[r²SCAN] Zr5CoPb3 in P63/mcm: bulk modulus = 106 GPa
[r²SCAN] monoclinic Co₂Mg₃La₄ in P2/m: bulk modulus = 36 GPa
[r²SCAN] monoclinic tripotassium hydrogen diselenate in C2/c: bulk modulus = 26 GPa
[r²SCAN] gamma′-AlCu₃: bulk modulus = 152 GPa
[r²SCAN] hexagonal Ga₃RhCo₂Zr₃ in P6̄2m: bulk modulus = 149 GPa
[r²SCAN] orthorhombic Ti₂Se in Pnma: bulk modulus = 136 GPa
[r²SCAN] monoclinic Ga₃Au₂Y in C2/m: bulk modulus = 96 GPa
[r²SCAN] rhombohedral Cr₃ScMg₂Se₈ in R3̄m: bulk modulus = 68 GPa